Computed values

When a free-standing 0.63 nm diameter [111] nanowire of TiN in Fm-3m (24 atoms per repeat, as Ti12N12) is calculated with r2SCAN (remark: this method missed its lab check on elements' work functions; magnetic here, unlike the bulk, perhaps spuriously), the WF is 3.31 eV.
We ran HSE06 on an O vacancy with added 2 Cl near the interface of amorphous Al2O3 on amorphous InGaZnO4 (0.2 Å into the amorphous InGaZnO4 from interface 1) (remark: one site in one model) and found that its net spin magnetic moment in charge state +1 is 1 Bohr magnetons and its largest local magnetic moment by Hirshfeld analysis, on O, charge state +1 is 0.64 Bohr magnetons.
We ran CCSD(T)//PBE0-D3(BJ) on the gas-phase reaction ScBr3 + H2O → ScBr2(OH) + HBr (remark: not checked against measurements) and found that its ΔH(298 K) of reaction is 22.9 kJ/mol.
We ran B2GP-PLYP-D3(BJ)//ωB97X-D3(BJ) on the gas-phase dissociative ionization e⁻ + InCl(OH)2 → In(OH)2 + Cl⁺ + 2 e⁻ (remark: not checked against measurements) and found that its thermodynamic threshold energy at 0 K is 16.59 eV.
When an unsupported (100) nanosheet comprising 8 cationic layers of c-HfO2 (Fm-3m) (bare slab, symmetry preserved) is calculated with HSE06 on r²SCAN+rVV10 geometries (remark: not checked against measurements; keeps its phase only while its symmetry is held; the k-mesh can miss a band edge), the electron affinity from the bulk CBM, averaged over both surfaces is 3.55 eV.
When Al vacancy in Cu2Al3 in P-3m1 (the 2d Al site) is calculated with PBEsol + defect scattering theory (remark: not checked against measurements), the isotropic average of the dilute-limit defect resistivity per at.% is 10.1 μΩ cm per at.%.
When SiO2/Cu(100) interface with fcc Cu and a thin melt-quenched SiO2 layer (38 atoms/nm² layer, averaged over 2 samples, 102 Å² surface cell) is calculated with LAK + Boltzmann transport (remark: the same calculation in r2SCAN missed its lab check; a learned potential made the layer), the diffuse scattering fraction 1 - p (0 for specular scattering) is 0.504 and the surface-scattering contribution to the resistivity–thickness product per surface, thick-film limit is 5.75 μΩ cm nm.
When CH2CCHCCH* on Al-terminated RuAl(100) is calculated with detailed balance with unit sticking on RPBE//rev-vdW-DF2 (remark: the same calculation in rev-vdW-DF2 missed its lab check on binding energies), the log10 k_des (s⁻¹) at 200 °C is 1.5, the log10 k_des (s⁻¹) at 300 °C is 4.7 and the log10 k_des (s⁻¹) at 400 °C is 7.0.
When interstitial P in zinc-blende GaP in F-43m (in its lowest form at each charge) is calculated with DD-r²SCAN (remark: not checked against measurements), the (+1/0) CTL above the VBM is 1.16 eV, the rate of change with pressure of E_T − E_V for the (+1/0) level is -9 meV/GPa and the pressure coefficient of E_C − ε(+1/0) is -9 meV/GPa.
We ran transition-state theory on r²SCAN-D4//PBE0-D3(BJ) on the gas-phase reaction W(NEtMe)6 → W(NHMe)(NEtMe)5 + C2H4 (remark: not checked against measurements) and found that its log10 k∞ (s⁻¹) at 200 °C is -16.7, its log10 k∞ (s⁻¹) at 300 °C is -11.5 and its log10 k∞ (s⁻¹) at 400 °C is -7.8.
We ran r²SCAN on HSE06 geometries on H_i-H_i in hafnon (HfSiO4) (charge -1, spin 1/2, about C2 symmetry, nucleus: H with 1 H at 1.24 Å and 1 Si at 1.58 Å, part of the defect and with the most spin, mean of 2 alike) (remark: this charge is never the stable one) and found that its ¹H isotropic hyperfine coupling constant is 572 MHz, its electron–nuclear dipolar coupling A_dip of ¹H (A∥ = A_iso + 2A_dip) is 8.46 MHz and its local spin population from Voronoi analysis is 0.321 electrons.
When an unsupported (001) nanosheet comprising 6 cationic layers of t-ZrO2 (P42/nmc) (indexing cell: 3.6 × 3.6 × 5.2 Å, adsorbates: none) is calculated with r²SCAN+rVV10 (remark: not checked against measurements), the average bond length of 2-fold coordinated surface O is 2.03 Å, the average Bader charge on surface O atoms bonded to 2 cations is -1.27 e, the average bond length of 4-fold coordinated surface O is 2.25 Å and the average Bader charge on surface O atoms bonded to 4 cations is -1.34 e.
We ran HSE06 on an O vacancy with added H near the interface of amorphous Al2O3 on amorphous In3GaZn2O8 (0.4 Å into the amorphous Al2O3 from interface 2) (remark: one site in one model; the passivant doesn't stay bonded at the defect; its depth differs with its charge) and found that its net spin magnetic moment in charge state +3 is 0.00 Bohr magnetons, its distance from the H atom to its nearest bonded neighbor, O, in the +3 charge state is 0.965 Å and its IAO partial charge on H (charge state +3) is 0.40 e.
When an O vacancy holding one H (charge 0; as H on metal; the missing O was bonded to 2 In, 1 Ga and 1 Zn; nearest metals In at 1.6 Å, Ga at 2.3 Å, Zn at 2.3 Å, In at 2.4 Å and Ga at 3.4 Å) in amorphous InGaZnO4 cooled from the melt at 3 K/ps is calculated with HSE06 (remark: not checked against measurements; a learned potential made the glass; it may ionize in a larger cell), the energy relative to the average of the states with one more and one fewer electron (positive means this form is never stable) is 0.86 eV.
When an O atom (bonded to 2 In and 2 Zn; 3.74 Å from the defect) at interstitial H (charge +1; as a hydroxyl; nearest metals Zn at 2.1 Å, Zn at 2.4 Å, In at 2.6 Å, In at 2.7 Å and Zn at 2.7 Å) in amorphous indium zinc oxide with an atomic In:Zn ratio of 1:3 is calculated with HSE06 on r²SCAN geometries (remark: such values missed their lab check; a learned potential made the glass; includes a lasting rearrangement of the glass), the ¹⁷O quadrupole coupling C_Q (eQV_zz/h) is 3.64 MHz.
We ran LDA on r-TiO2 (rutile phase) ((110) film clamped to the lattice of RhO2, space group Cmm2, the ideal rutile cell's axes a ≤ b) (remark: the same calculation in r2SCAN+rVV10 missed its lab check; the cell is polar, so this may be a frozen ferroelectric's response; r2SCAN+rVV10 missed a lab check of how strain shifts anatase's soft mode; undoped rutile TiO2 comes out much too soft) and found that its soft-mode wavenumber along a is 123 cm^-1, its polar soft-mode frequency ω_SM along b is 123 cm^-1, its soft phonon frequency for polarization along c is 129 cm^-1, its soft-mode dielectric strength normalised to the sum over all polar phonons (E ∥ a) is 0.66, its soft-mode dielectric strength normalised to the sum over all polar phonons (E ∥ b) is 0.66 and its ratio of the soft-mode dielectric strength to the ionic permittivity along c is 0.33.
When an O atom (bonded to 2 Ga and 1 Zn; 3.94 Å from the defect) at interstitial H (charge -1; as a hydroxyl; nearest metals Zn at 2.6 Å, Zn at 2.6 Å, Ga at 2.6 Å, Ga at 2.6 Å and In at 2.9 Å) in amorphous In-Ga-Zn-O (In:Ga:Zn = 1:1:2) is calculated with LAK on r²SCAN geometries (remark: such values missed their lab check; a learned potential made the glass; metals trap two of the electrons, and in HSE06 such forms are almost never as stable as charge +1; includes a lasting rearrangement of the glass), the ¹⁷O quadrupole coupling C_Q (eQV_zz/h) is 3.56 MHz.
When S_P in In4AsP3 in P-43m (chemically ordered alloy) is calculated with r²SCAN+rVV10, the Q_Bader(S), q = +1 is -0.98 e.
We ran r²SCAN+rVV10 on the reaction O-H* + Hf(MeCp)2Me2 → O-Hf(MeCp)2Me* + CH4 (Hf(MeCp)2Me2 = dimethylbis(methylcyclopentadienyl)hafnium) on OH-terminated amorphous SiO2 (4.1 OH nm⁻²) (1.45 nm² surface unit cell) (remark: one patch of a glass that a learned potential made; the slab has a lower form) and found that its H–C separation at the saddle point for the bond that forms is 1.43 Å, its Hf–O separation at the saddle point for the bond that forms is 2.92 Å, its d_TS(O–H) of the bond cleaved in the reaction is 1.16 Å, its d_TS(Hf–C) of the bond cleaved in the reaction is 2.45 Å, its lower bound for the imaginary normal-mode frequency of the first-order saddle point is 692 cm^-1 and its zero-point energy difference between the transition state and the separated reactants is -0.02 eV.
We ran HSE06 on P21/c ZrO2 co-doped with 12.5% Y and 6.25% Ce on the cation sublattice, charge-compensated by vacancies on 3.12% of O sites (fully relaxed, single Zr26Y4Ce2O62 SQS) (remark: not checked against measurements) and found that its computed band gap E_g (counting any defect levels) is 3.99 eV.
We ran HSE06 on r²SCAN geometries on 4H-SiC (P63mc) with a substitutional P concentration of 1.0×10²¹/cm³ (2.08% of Si lattice sites) (charge-neutral periodic doping, quasicubic site bonded to 4 carbon atoms, cell fixed to the undoped r2SCAN lattice, dopant site symmetry 3m, no spin-orbit interaction) (remark: this method missed its lab check; another form is close in energy, and other methods may prefer it) and found that its electron effective mass from the plasma frequency (undoped host, rigid bands, same n) is 0.421 m₀ and its bare plasma frequency ω_p of the pristine host under rigid-band n-type doping to the same carrier density is 1.82 eV.
When Cd_Si in Si2ON2 in Cmc21 is calculated with DD-RSH-CAM, the shortest Cd–O bond length, q = -1 is 1.98 Å, the magnitude of the Cd displacement from its lattice site for defect charge -1 is 0.46 Å, the shortest Cd–O bond length, q = -2 is 2.02 Å, the magnitude of the Cd displacement from its lattice site for defect charge -2 is 0.27 Å, the shortest Cd–N bond length, q = -4 is 2.18 Å and the magnitude of the Cd displacement from its lattice site for defect charge -4 is 0.79 Å.
When the reaction RuO4 → RuO3* + O* on (2×1)-O/Mo(110) with 1/2 ML of O at 3-fold sites (1.12 nm² surface unit cell) is calculated with rev-vdW-DF2//r²SCAN+rVV10 (remark: r2SCAN+rVV10 missed its lab check on barriers; a higher saddle may lie on the way; includes a rearrangement of the surface; other bonds change too; the adsorbed molecule has a nearly broken bond), the barrier height measured from the adsorbed state is 0.40 eV.
We ran DD-r²SCAN on V_B in c-BAs (N↑ − N↓ equivalent to 3 μB at q = 0 and 2 μB at q = -1) (remark: the spin is unsure) and found that its (0/-1) CTL above the VBM is 0.71 eV and its (0/-1) CTL below the CBM is 1.17 eV.